Calculations on the MoCl4/CH3CH(CH3)OH process for Mo, MoCl4(g) + 2 CH3CH(CH3)OH(g) → Mo(s) + 2 CH3C(CH3)O(g) + 4 HCl(g) with optB88-vdW//rev-vdW-DF2 (remark: this method missed its lab check, putting depositions too far uphill) yield a reaction energy without zero-point or thermal corrections of 2.18 eV, a thermodynamic driving force as ΔG of reaction at 200 °C, each gas at 1 bar of -0.27 eV, a thermodynamic driving force as ΔG of reaction at 300 °C, each gas at 1 bar of -0.69 eV and a thermodynamic driving force as ΔG of reaction at 400 °C, each gas at 1 bar of -1.11 eV.
Calculations on an O atom (bonded to 1 In and 2 Ga; 3.03 Å from the defect) at interstitial H (charge +1; as a hydroxyl; nearest metals In at 2.6 Å, In at 2.6 Å, In at 3.0 Å, Ga at 3.2 Å and In at 3.8 Å) in amorphous In-Ga-Zn-O (In:Ga:Zn = 3:1:1) with HSE06 on r2SCAN geometries (remark: such values missed their lab check; a learned potential made the glass) yield a ¹⁷O NMR quadrupolar coupling parameter C_Q of 5.08 MHz.
Calculations on the etch step CF4(g) → CF3 (on 1 Si) + F (on 1 Si) (CF4 breaking its C-F bond) on clean silicon (100) surface with buckled Si-Si dimers and p(2×2) periodicity (A = 1.18 nm² per surface cell) with transition-state theory on rev-vdW-DF2//r2SCAN+rVV10 (remark: not checked against measurements; a lower path may exist) yield a log10(rate/s⁻¹) per free site, from the gas at 1 Torr and 25 °C of -12.4, a log10(rate/s⁻¹) per free site, from the gas at 1 Torr and 250 °C of -5.8, a log10(rate/s⁻¹) per free site, from the gas at 1 Torr and 600 °C of -2.0, a log10 of the rate constant (s⁻¹) from the adsorbed state at 25 °C of -4.8 and a log10 of the rate constant (s⁻¹) from the adsorbed state at 250 °C of 2.6.
Calculations on dissociative electron ionisation of an isolated Al(SH)3 molecule into Al(SH)2⁺, neutral SH and 2 outgoing electrons with ωB97M-V//ωB97X-D3(BJ) (remark: not checked against measurements) yield a thermochemical threshold at 0 K of 11.06 eV.
Calculations on the band of the Si-O stretch of OH bonded to Si (mixed with the bend of OH bonded to Si; motion of the slab's own bonds; 3 modes per cell) at the reacting site before the step O-H* + Mo(NtBu)2(NMe2)2 → O-Mo(NtBu)2(NMe2)* + HNMe2 on alpha-cristobalite SiO2 (101) surface carrying 4.9 × 10¹⁴ single silanols/cm² (A_cell = 1.6 nm²) with rev-vdW-DF2 (remark: such values missed their lab check in r2SCAN+rVV10) yield a mean harmonic wavenumber weighted by IR intensity of 882 cm⁻¹.
With vdW-DF2, we obtain for Pt(111) with adsorbed HfCl4 and no other surface species or termination layer (molecularly adsorbed at 0.94 per nm²) (remark: the same calculation in r2SCAN+rVV10 missed its lab check) an electronic adsorption energy ΔE_ads, exothermic negative of -0.84 eV.
Calculations on an H atom (of a hydroxyl; nearest O at 0.995 and 1.82 Å; its O has In at 2.23 Å (which has 5 O), In at 2.26 Å (6 O), In at 2.31 Å (5 O)) at interstitial H (charge +1; as a hydroxyl; nearest metals In at 2.6 Å, In at 2.6 Å, In at 2.7 Å, Ga at 2.8 Å and In at 3.0 Å) in amorphous In-Ga-Zn-O (In:Ga:Zn = 4:2:3) with LAK on r2SCAN geometries (remark: such values missed their lab check, which had only other elements; a learned potential made the glass) yield a ²H quadrupole coupling C_Q (eQV_zz/h) of 0.206 MHz and a quadrupolar asymmetry parameter ηQ of 0.06.
With ωB97M-V//ωB97X-D3(BJ), we obtain for gaseous SiMe(NHMe) (name: methyl(methylamido)silicon) a cation relaxation energy (E_relaxed − E_neutral geometry) of -0.46 eV.
With r2SCAN meta-GGA, we obtain for an O atom (bonded to 2 Ga and 1 Zn; 3.43 Å from the defect) at an O vacancy holding one H (charge -1; as H on metal; the missing O was bonded to 4 Zn; nearest metals Zn at 1.5 Å, Zn at 1.7 Å, In at 2.1 Å, Zn at 2.7 Å and Zn at 3.3 Å) in amorphous In-Ga-Zn oxide (In:Ga:Zn = 1:1:4) (remark: such values missed their lab check; a learned potential made the glass; it may ionize in a larger cell; metals trap two of the electrons, and in HSE06 such forms are almost never as stable as charge +1) a ¹⁷O NMR quadrupolar coupling parameter C_Q of 4.94 MHz and a quadrupolar asymmetry parameter ηQ of 0.59.
With harmonic transition-state theory on optB88-vdW//rev-vdW-DF2, we obtain for RhCl(CO)2* + O* → RhCl(CO)* + CO2* on Rh(111) (9.9 O/nm² precoverage) (lateral cell area: 1.01 nm²) (remark: the same calculation in rev-vdW-DF2 missed its lab check on clean surfaces' barriers; the layer rearranges into a higher form than its reference, and a lower one may exist; the search may have missed a lower arrangement of the layer; the barrier may be too low, as DFT didn't follow the whole path; DFT didn't follow the whole path; may be too fast, as any rise to the separated fragments isn't counted) a log₁₀(k1/s⁻¹), forward step, per site with θ = 1 for each adsorbed reactant, T = 200 °C of 1.2, a log₁₀(k1/s⁻¹), forward step, per site with θ = 1 for each adsorbed reactant, T = 300 °C of 3.3 and a log₁₀(k1/s⁻¹), forward step, per site with θ = 1 for each adsorbed reactant, T = 400 °C of 4.8.
Calculations on monoclinic ZrO2, space group P21/c, doped with strontium (9.38% of cation sites) and containing 4.69% compensating oxygen vacancies (unstressed, disorder represented by a single Zr29Sr3O61 quasirandom cell) with r2SCAN meta-GGA (remark: not checked against measurements) yield a shortest edge length of the pseudo-cubic unit cell of 5.209 Å, an intermediate pseudocubic lattice constant of 5.233 Å and a length of the longest pseudocubic cell edge of 5.375 Å.
Calculations on the gas-phase ion-pair formation e⁻ + TiH(NHMe)3 → Ti(NHMe)3⁺ + H⁻ + e⁻ with PBE0-D3(BJ)//ωB97X-D3(BJ) (remark: not checked against measurements) yield a thermochemical threshold at 0 K of 7.83 eV.
With r2SCAN + SOC + Boltzmann transport with a constant mean free path, we obtain for orthorhombic TiPdSi (Pnma) (after r2SCAN structural relaxation, unit cell with b < a < c) (remark: the same calculation in r2SCAN missed its lab check; a component's sign depends on the scattering that is assumed) an ordinary Hall coefficient for B ∥ a and ωcτ ≪ 1 at 295 K (RH < 0 for electrons) of 10.8 ×10⁻¹⁰ m³/C, an ordinary Hall coefficient R0 at 295 K in a weak field parallel to b (negative for electron-like carriers) of 98.9 ×10⁻¹⁰ m³/C, an ordinary weak-field Hall coefficient at 295 K with the field along the c axis (negative for electron-like carriers) of 38.4 ×10⁻¹⁰ m³/C and a directional mean of the ordinary Hall coefficient for ωcτ ≪ 1 at 295 K (RH < 0 for electrons) of 49.4 ×10⁻¹⁰ m³/C.
Calculations on the reaction SiH3* → SiH2* + H* (decomposition of an adsorbed fragment; the group's H moves to a surface Si atom that is three or more bonds from its site, and its Si atom bonds to a surface Si atom that is bonded to its site) at the two atoms of one dimer (Si-SiH3 and Si-H) on otherwise bare Si(001)-(2×1) with one Ge atom immediately beneath the site (lateral cell area of 2.36 nm²) with rev-vdW-DF2//r2SCAN+rVV10 (remark: not checked against measurements; a bare dimer is flat rather than buckled in some state) yield a reaction energy for forming the product at the most favorable site found of -0.83 eV.
With r2SCAN+rVV10, we obtain for the reaction OH* + phenol → OPh* + H2O on amorphous Al2O3 with 7.2 OH per nm² (1.11 nm² cell) (remark: not checked against measurements; one patch of a glass that a learned potential made; other bonds change too; the slab has a lower form) a reaction energy from the separated reactants to the separated products of -0.56 eV and a byproduct desorption energy, E_des of 0.24 eV.
With DFT (PBEsol), we obtain for Ru_5 on clean β-Si3N4(0001) (most stable structure located, not reacted with the substrate) (remark: the same calculation in r2SCAN+rVV10 missed its lab check; the surface is metastable, as it has a lower form) an average adatom–adatom binding energy per atom of the cluster, isolated-adatom reference (positive = attractive) of 0.22 eV, a single-atom removal energy, referenced to an isolated adatom on the surface of -0.05 eV, an energy per atom above the bulk-metal reference of 1.42 eV, an Eb/n relative to isolated gas-phase atoms (positive = bound) of 6.35 eV and a fragmentation energy into adsorbed clusters of 3 and 2 atoms of -0.72 eV.